First-principles data

methylated a-SiO₂ slab modeling SiOCH, bearing 2.8 Si-CH₃ groups and 1.4 OH groups per nm², reaction O-H* + AlMe2(OiPr) → O-AlMe(OiPr)* + CH4 (AlMe2(OiPr) = isopropoxodimethylaluminium), surface cell area 1.45 nm² / HSE06-D3(BJ)//r2SCAN+rVV10 (remark: r2SCAN+rVV10 missed its lab check on barriers; one patch of a glass that a learned potential made; the slab may have a lower form) / activation barrier relative to the adsorbed state 0.72 eV / saddle-point energy relative to the isolated reactants -0.80 eV
AlN(10-10), with one NH2 on each top Al and one H on each top N, reaction N-AlEt2* + NH3 + NH3 → N-AlEt(NH2)* + C2H6 + NH3 (co-reactant's ligand exchange; following N-H* + AlEt3 → N-AlEt2* + C2H6; the grafted Al is bonded to one N and one NH2 of the surface), 0.93 nm² cell / r2SCAN+rVV10 (remark: this method missed its lab check on barriers; a higher saddle may lie on the way; a lower path may exist) / Ea from the adsorbed state 1.76 eV / energy of the transition state above the separated reactants 0.89 eV / backward barrier from the adsorbed products 2.43 eV
hydroxylated anatase TiO₂(001) surface with a terminal OH density of 4.7 nm⁻², reaction O-H* + O-Ti(OiPr)3* → (O)2Ti(OiPr)2* + iPrOH (later ligand exchange; following O-H* + Ti(OiPr)4 → O-Ti(OiPr)3* + iPrOH; the grafted Ti is bonded to one O and one OH of the surface), 1.28 nm² supercell / HSE06-D3(BJ)//r2SCAN+rVV10 (remark: r2SCAN+rVV10 missed its lab check on barriers) / Ea 0.16 eV / backward barrier from the adsorbed products 0.07 eV / max(Ej − Ei) over all states i and later states j of the reaction path, including the desorbed state 1.45 eV
non-crystalline Si₃N₄ with 4.3 surface NH₂ and 4.3 surface NH per square nanometer, reaction N-H* + SiMe2(nBu)(NMe2) → N-SiMe2(nBu)* + HNMe2 (SiMe2(nBu)(NMe2) = butyl(dimethylamino)dimethylsilane), surface cell area 2.33 nm² / ωB97M-V//r2SCAN+rVV10 (remark: r2SCAN+rVV10 missed its lab check on barriers; its edge-sharing tetrahedra may be unusually reactive; one patch of a glass that a learned potential made; the slab has a lower form) / activation barrier relative to the adsorbed state 1.42 eV / saddle-point energy relative to the isolated reactants 0.45 eV
Ru(0001) (clean surface), reaction MoOF4 → MoF4* + O*, surface cell area 1.01 nm² / optB88-vdW//r2SCAN+rVV10 (remark: r2SCAN+rVV10 missed its lab check on barriers; a lower path may exist; a structure isn't fully relaxed; an unconfirmed saddle; the adsorbed molecule has a nearly broken bond) / activation barrier relative to the adsorbed state 0.39 eV
a-Ta₂O₅ slab with 4.7 surface OH per nm², reaction C5H7O2* + H* → Hacac at a full inhibitor layer of acetylacetone (enol) (bound by Hacac + OH* → C5H7O2* + H2O; 3.1 per nm²), surface cell area 1.27 nm² / HSE06-D3(BJ)//r2SCAN+rVV10 (remark: r2SCAN+rVV10 missed its lab check on layers' densities and losses; a higher saddle may lie on the way; one patch of a glass that a learned potential made; other bonds change too; the slab has a lower form) / Ea 1.16 eV
Ge(100) (2×1) reconstructed surface with every dimer atom capped by one H, reaction Ge-H* + SiH4 → Ge-SiH3* + H2, surface cell area 1.28 nm² / r2SCAN+rVV10 (remark: this method missed its lab check on barriers; other bonds change too) / activation barrier relative to the adsorbed state 1.82 eV / saddle-point energy relative to the isolated reactants 1.61 eV
H-covered 4H-SiC(0001), reaction SiH4(g) + H* → SiH3* + H2(g) (exchange with a surface group; the molecule's Si atom gives one of its own H atoms to the leaving group, and takes the surface's) at a surface Si atom, 0.98 nm² cell / rev-vdW-DF2//r2SCAN+rVV10 (remark: not checked against measurements; the saddle covers only part of the step) / Ea from the adsorbed state 2.25 eV / energy of the transition state above the separated reactants 2.11 eV / backward barrier from the adsorbed products 0.47 eV / max(Ej − Ei) over all states i and later states j of the reaction path, including the desorbed state 2.25 eV
amorphous InGaZnO₄ with an areal OH density of 6.9 groups/nm², reaction O-Sn(OMe)3* + H2O → O-Sn(OH)(OMe)2* + MeOH (co-reactant's ligand exchange; following O-H* + Sn(OMe)4 → O-Sn(OMe)3* + MeOH; the grafted Sn is bonded to one O and one OH of the surface), 1.16 nm² supercell / rev-vdW-DF2//r2SCAN+rVV10 (remark: r2SCAN+rVV10 missed its lab check on barriers; a higher saddle may lie on the way; one patch of a glass that a learned potential made; the barrier may be largely the molecule's release from another site) / Ea from the adsorbed state 0.95 eV / energy of the transition state above the separated reactants -0.04 eV / backward barrier from the adsorbed products 0.55 eV / max(Ej − Ei) over all states i and later states j of the reaction path, including the desorbed state 1.19 eV
Si(001) 2×1 surface without co-adsorbates, reaction BH2* → BH* + H* (decomposition of an adsorbed fragment; the group's H moves to a surface Si atom that is three or more bonds from its site, and its B atom bonds to a surface Ge atom that is bonded to its site) at the two atoms of one dimer (Ge-BH2 and Ge-H), 2.36 nm² supercell / RPBE//r2SCAN+rVV10 (remark: r2SCAN+rVV10 missed its lab check on barriers; a state with two lone dangling bonds may have a lower, spin-polarized form; the surface rearranged as it relaxed) / Ea 1.55 eV / ΔE‡_rev 1.07 eV
H-terminated GaN(0001), reaction SiH2(g) + H* → SiH3* (insertion in a surface bond) at a surface Ga atom, 3/4 ML H, 1.05 nm² supercell / r2SCAN+rVV10 (remark: not checked against measurements) / Ea from the adsorbed state 0.43 eV / ΔE‡_rev 1.53 eV
W(110) (clean surface), reaction C4H10N* → C4H8 + NH2* at a full inhibitor layer of butylamine (bound by BuNH2 → C4H10N* + ½ H2; 6.1 per nm²), surface cell area 1.48 nm² / optB88-vdW//r2SCAN+rVV10 (remark: r2SCAN+rVV10 missed its lab check on layers' densities and losses) / Ea 1.99 eV / largest barrier from a minimum on the path itself 1.93 eV / energy change of reaction, with the products still adsorbed 1.86 eV / reaction energy with products at infinite separation 1.90 eV / byproduct desorption energy, E_des 0.04 eV
H/Si(111) at a coverage of one H on every top-layer Si atom, etch step (*Si)3Si• + SF4(g) → (*Si)3SiF + SF3(g) (the dangling bond taking F from SF4), cell area 1.15 nm² / rev-vdW-DF2//r2SCAN+rVV10 (remark: r2SCAN+rVV10 missed its lab check on barriers; semilocal DFT tends to lower or remove radicals' barriers) / Ea (from the adsorbed state) 0.32 eV / ΔETS vs. isolated reactants -0.24 eV / backward barrier from the surface-bound products 1.73 eV / max(E_later − E_earlier) over all pairs of states on the reaction pathway, desorption included 0.32 eV
hydroxylated monoclinic ZrO2(-111), with 4.5 bridging OH per nm², carrying the product of O-H* + RuCp2 → O-Ru(C5H5)* + CpH, reaction Ru(C5H5)* + H2 → RuH* + CpH, 1.33 nm² cell / HSE06-D3(BJ)//r2SCAN+rVV10 (remark: not checked against measurements; a lower path may exist; the precursor's own reaction is doubtful) / activation barrier relative to the adsorbed state 2.16 eV / saddle-point energy relative to the isolated reactants 2.06 eV
CoSi₂(111) terminating in a Si-Co-Si sandwich layer, without adsorbates, reaction BuSH → SBu* + H* (by S-H scission; BuSH = butanethiol), surface cell area 1.10 nm² / rev-vdW-DF2//r2SCAN+rVV10 (remark: r2SCAN+rVV10 missed its lab check on barriers) / activation barrier relative to the adsorbed state 0.45 eV / saddle-point energy relative to the isolated reactants -0.66 eV
a-HfO₂ slab with 6.7 surface OH per nm², reaction O-H* + Ru(cymene)(chd) → O-Ru(cymene)(chd·H)* (Ru(cymene)(chd) = (1,3-cyclohexadiene)(p-cymene)ruthenium), surface cell area 1.19 nm² / HSE06-D3(BJ)//r2SCAN+rVV10 (remark: r2SCAN+rVV10 missed its lab check on barriers; a lower path may exist; one patch of a glass that a learned potential made) / activation barrier relative to the adsorbed state 1.32 eV / saddle-point energy relative to the isolated reactants -0.44 eV
hydrogen-covered Si(001)-(2×1) surface, apart from the reaction site, with one phosphorus atom directly underneath that site, reaction SiHCl3(g) → SiHCl2* + Cl* (dissociative adsorption) at the two atoms of one dimer (bare Si and bare Si), 2.36 nm² supercell / rev-vdW-DF2//r2SCAN+rVV10 (remark: r2SCAN+rVV10 missed its lab check on barriers) / Ea from the adsorbed state 0.27 eV / energy of the transition state above the separated reactants -0.11 eV / ΔE‡_rev 1.34 eV / ΔE‡_overall, largest rise from any state to a subsequent one 0.27 eV
amorphous WO3 with 4.1 OH per nm² (a model of tungsten's native oxide), carrying the product of O-H* + MoO2Cl2 → O-MoO2Cl* + HCl, reaction MoO2Cl* + H2 → MoHOCl(OH)*, 1.46 nm² cell / r2SCAN+rVV10 (remark: not checked against measurements; one patch of a glass that a learned potential made; the precursor's own reaction is doubtful) / activation barrier relative to the adsorbed state 1.78 eV / saddle-point energy relative to the isolated reactants 1.75 eV / adsorbed-product state energy with respect to the isolated reactants 0.58 eV
a-SiC:H (42 at.% H, Si₄₀C₄₄H₆₀), reaction Si-CH3 + HCl → Si-Cl + CH4 of one molecule with one Si-CH3 bond, for the bond with the lowest-lying transition state identified / PBE0-D3(BJ) on r2SCAN+rVV10 geometries (remark: barely checked against measurements; the glass is a bond-switching model; probably about 0.2 eV too low, to judge by coupled cluster on molecules) / transition-state energy above the molecule's lowest state beside the bond 1.06 eV
MgSiO₃ with an amorphous structure, reaction Si-O + H2O → Si-OH + H-O of one molecule with one Si-O bond, local environment of one typical 1.61 Å bond: 4 O around the attacked Si, 1 Si and 3 Mg around the departing O, with angles of 82°, 99° and 113° to the bond at the latter / PBE0-D3(BJ) on r2SCAN+rVV10 geometries (remark: barely checked against measurements; a learned potential made the glass; other bonds change too; probably about 0.2 eV too low, to judge by coupled cluster on molecules; the search is unsure in glasses with a metal; includes the molecule's move from another atom, where it may react more easily; the attacked bond doesn't fully break) / transition-state energy above the molecule's lowest state beside the bond 1.42 eV
Pt(111) (clean surface), reaction HfCp2Cl2 → C10H9Cl2Hf* + H* (by C-H scission; HfCp2Cl2 = dichlorobis(cyclopentadienyl)hafnium), surface cell area 1.07 nm² / rev-vdW-DF2//r2SCAN+rVV10 (remark: r2SCAN+rVV10 missed its lab check on barriers; a lower path may exist; a lower, reacted state exists; its electronic state is in doubt) / activation barrier relative to the adsorbed state 0.48 eV
(100) face of β-ZrF₄, ligand transfer F* + Si(CH3)4 → CH3* + SiF(CH3)3, which hands CH3 to a top Zr atom (originally bonded to 6 F), 1.54 nm² supercell / RPBE//r2SCAN+rVV10 (remark: r2SCAN+rVV10 missed its lab check on barriers; a lower path may exist) / Ea from the adsorbed state 1.72 eV / ΔETS (relative to the separated reactants) 2.21 eV / backward barrier from the adsorbed product state 1.07 eV / largest cumulative energy rise from any state to a later one on the reaction and desorption pathway 2.21 eV
H-covered GaN(0001), with one In atom in the nearest like top site that isn't bonded to the site, reaction H* + H* → H2(g) (recombinative desorption) at two neighbouring top atoms (Ga-H and Ga-H), 3/4 ML H, 1.05 nm² supercell / r2SCAN+rVV10 (remark: this method missed its lab check on barriers) / Ea 2.55 eV
clean (100) surface of TiN, reaction Mo(PhEt)2 → Mo(PhEt)* + PhEt* (Mo(PhEt)2 = bis(ethylbenzene)molybdenum) at a full inhibitor layer of bis(dimethylamino)dimethylsilane (bound by SiMe2(NMe2)2 → SiC4H12N* + C2H6N*; 1.1 per nm²), surface cell area 1.78 nm² / r2SCAN+rVV10 (remark: not checked against measurements; from a constrained structure, not a true saddle) / activation barrier relative to the adsorbed state 4.56 eV